{"compound": "amorphous InGaZnO4", "system": "metal with a share of the trapped electrons at an O vacancy holding one H (charge -1; with two electrons trapped on metals)", "method": "HSE06 on r2SCAN geometries", "remark": "such values missed their lab check, which had only other elements; a learned potential made the glass; some sites may ionize in a larger cell; some sites aren't minima in HSE06; some sites include a lasting rearrangement of the glass; most sites are probably less stable than at charge +1", "mean abs(C_Q) of ¹¹⁵In over 36 sites where the atom is In [MHz]": 303, "smallest absolute ¹¹⁵In quadrupole coupling constant C_Q among 36 sites where the atom is In [MHz]": 84, "largest absolute ¹¹⁵In quadrupole coupling constant C_Q among 36 sites where the atom is In [MHz]": 548, "¹¹⁵In NQCC (C_Q) magnitude scatter (1σ, N = 36 In sites) [MHz]": 104, "unsigned ¹¹⁵In QCC (C_Q), avg. of the 11 sites with In–O CN of 3 [MHz]": 358, "unsigned ¹¹⁵In QCC (C_Q), avg. of the 16 sites with In–O CN of 4 [MHz]": 276}